Calculated properties

* α-cristobalite SiO₂(101), θ(F) = 4.9 nm⁻², ligand transfer F* + SnCl4 → Cl* + SnFCl3, which hands Cl to a top Si atom (originally bonded to 3 O and 1 F), A = 1.63 nm² per surface cell: transition-state theory on ωB97M-V//r2SCAN+rVV10 with a CCSD(T) cluster correction (remark: r2SCAN+rVV10 missed its lab check on barriers) log10(rate/s⁻¹) per free site, from the gas at 1 Torr and 150 °C -16.7, log10(rate/s⁻¹) per free site, from the gas at 1 Torr and 250 °C -13.5, log10(rate/s⁻¹) per free site, from the gas at 1 Torr and 350 °C -11.2, log10 of the rate constant (s⁻¹) from the adsorbed state at 150 °C -9.1, log10 of the rate constant (s⁻¹) from the adsorbed state at 250 °C -5.2, log10 of the rate constant (s⁻¹) from the adsorbed state at 350 °C -2.5
* (2×2)-O/Ru(0001) (0.25 ML, hcp hollow), surface Ru atom (bonded to H and 9 Ru, and to Si of the adsorbate; 1.2 Å below the adsorbate-free surface's top heavy atom) beside intact adsorbed SiH2(NMe2)2, 0.99 nm⁻² coverage: RPBE ΔSCF on r2SCAN+rVV10 geometries (remark: its lab check passed, but had no case like this; at best metastable, as a reacted form is lower; a bond of the surface opens) Ru 3d5/2 binding energy (referenced to the Fermi level, calibrated to one measured line) 279.88 eV, Ru 3d5/2 relative binding energy (substrate line set to zero) -0.12 eV
* wurtzite aluminium nitride, Hᵢ-Be_Al pair, charge -1, spin 1/2, about Cs symmetry, nucleus: N with 1 Be at 1.86 Å, 3 Al at 1.87 to 1.91 Å and 1 H at 2.01 Å, 2.01 Å from the atom with the most spin, mean of 2 alike: PBEsol on HSE06 geometries (remark: this charge is never the stable one) a_iso(¹⁴N) 16.8 MHz, nitrogen-14 anisotropic hyperfine parameter (A∥ − a)/2 4.41 MHz, quadrupolar coupling constant CQ for nitrogen-14 0.35 MHz, local spin population from Voronoi analysis 0.086 electrons
* interstitial Si near the interface of SiO2 on Si(001) (model 3), 2.3 Å into the amorphous SiO2 from interface 1, bonded to 2 O + 2 Si at charge +2, bonded to 3 Si at charge -2: hybrid DFT (HSE06) (remark: one site in one model; includes a wider rearrangement of the stack; the defect moves or rebonds away from this site; not converged with the cell's size; its depth differs with its charge; this method missed its lab check) effective correlation energy U_eff at charge state +1 -1.75 eV, effective correlation energy U_eff at charge state 0 4.34 eV, effective correlation energy U_eff at charge state -1 -0.46 eV
* monoclinic HfO2 (P21/c), W on Hf's site next to a vacancy of O, on the O site with 4 Hf neighbours at a mean 2.20 Å, net spin 2 μB at charge +2 and 1 μB at charge +1, in a metastable form at charge +2: HISS (remark: the host also self-traps holes; such values missed their lab check) free-to-bound emission linewidth at 0 K (hole capture in charge state +1) 0.49 eV
* subsurface H interstitial in Si-terminated h-MoSi₂(101̄1), most stable subsurface site at depths of 2.15 to 4.3 Å, 1.4 H per nm²: BEEF-vdW on rescaled rev-vdW-DF2 geometries (remark: the same calculation in rev-vdW-DF2 missed its lab check on pure metals) dissociative absorption energy of gaseous H₂ per H atom (negative for exothermic uptake) 1.19 eV, ΔE relative to on-surface H 1.52 eV
* adsorbate-free Cu(100), surface Cu atom (bonded to 8 Cu, and to O of the adsorbate; 0.1 Å above the adsorbate-free surface's top heavy atom) beside intact adsorbed HCOOH, 0.99 nm⁻² coverage: r2SCAN on r2SCAN+rVV10 geometries Bader charge on Cu in the ground state 0.18 e, Bader charge on Cu in the core-hole state, including the charge of the hole 0.67 e
* zinc-blende ZnSe (F-43m), C on Se's site, charge -2: hybrid DFT (HSE06) isotropic on-site force constant of C 16.4 eV/Å²
* hydroxylated wurtzite ZnO(0001), with 5.6 bridging OH per nm², surface Zn atom (bonded to 4 O; 1.3 Å below the adsorbate-free surface's top heavy atom; Zn-O 1.98 to 2.10 Å) beside the adsorbed product of the step OH* + AcOH → OAc* + H2O, coverage 0.92 per nm²: r2SCAN ΔSCF on r2SCAN+rVV10 geometries (remark: the slab has an unscreened polarization field; the slab's own field lowers the top's lines by roughly 0.2 eV against the substrate's; its calibration, in a metal, may not carry over; the product may have lower forms) Zn 2p3/2 binding energy (referenced to the vacuum level of the adsorbate-free surface, calibrated to one measured line) 1024.82 eV
* hydroxylated anatase TiO₂(001) with 4.7 terminal OH/nm², reaction O-H* + ZrCl4 → O-ZrCl3* + HCl (first ligand exchange), lateral cell area of 1.28 nm²: r2SCAN+rVV10 Zr-O bond length of the newly formed bond in the product 1.94 Å
* sapphire (aluminum(III) oxide), V_O-F_O pair, total spin moment of 0 μB in the -1 charge state and 1 μB in the -2 charge state: hybrid DFT (HSE06) (remark: the same atoms are lower as another defect; such values missed their lab check) structural relaxation energy of the q = -1 state from the atomic positions of the q = -2 state 1.45 eV, Huang–Rhys factor in charge state -1, starting from the geometry of charge state -2 24, ħΩ (charge -1, -1/-2 configuration coordinate) 51 meV, ħΩ (charge -2, -1/-2 configuration coordinate) 50 meV, free-to-bound emission linewidth at 0 K (hole capture in charge state -2) 0.72 eV
* β-Si₃N₄(0001) functionalized with NH₂ at 6.0/nm² and NH at 6.0/nm², band of the symmetric N-H stretch of weakly hydrogen-bonded NH2 bonded to Si (one mode per cell) at the reacting site after the step N-H* + Hf(NEtMe)4 → N-Hf(NEtMe)3* + HNEtMe, A_cell = 1.5 nm²: r2SCAN+rVV10 (remark: such values missed their lab check in r2SCAN+rVV10; the product may have lower forms) band position (harmonic approximation) 3503 cm-1, harmonic frequency with H replaced by D 2533 cm-1
* BN (F-43m), vanadium (V, which isn't a vacancy) on B's site, charge +1, spin 1/2, about D2d symmetry, nucleus: B with 4 N at 1.56 to 1.57 Å, 3.62 Å from the atom with the most spin, mean of 4 alike: hybrid DFT (HSE06) ¹¹B quadrupolar coupling constant CQ -0.12 MHz, local spin population from Voronoi analysis 0.000 electrons
* gaseous MoCl4(thf)2, name: tetrachlorobis(tetrahydrofuran)molybdenum: B2GP-PLYP-D3(BJ)//ωB97X-D3(BJ) (remark: the singlet is spin-contaminated, so the true gap is probably about twice this) electronic energy difference (singlet minus triplet) 0.31 eV
* sinoite (disilicon dinitride oxide), P_Si-F_O pair, charge -1, spin 1/2, about C1 symmetry, nucleus: Si with 1 O at 1.63 Å and 3 N at 1.71 to 1.75 Å, 3.09 Å from the atom with the most spin: hybrid DFT (HSE06) (remark: this charge is never the stable one; the isotropic part lacks core polarization) eigenvalue of A(²⁹Si) closest to zero -82.4 MHz, ²⁹Si hyperfine parameter A2 (principal values ordered by magnitude) -82.8 MHz, ²⁹Si principal hyperfine coupling constant of largest magnitude -94.0 MHz
* vanadium(IV) carbide (Fm3̄m), Bᵢ defect, in equilibrium with B₂H₆ and H₂ at 1 bar each, compound phases excluded: DFT (r2SCAN) (remark: not checked against measurements; run without spin, though r2SCAN would give the crystal moments) log10 of the equilibrium concentration of dissolved B in atoms per host atom at 100 °C -18.2, log10 of the equilibrium concentration of dissolved B in atoms per host atom at 400 °C -7.9, log10 of the equilibrium concentration of dissolved B in atoms per host atom at 800 °C -3.0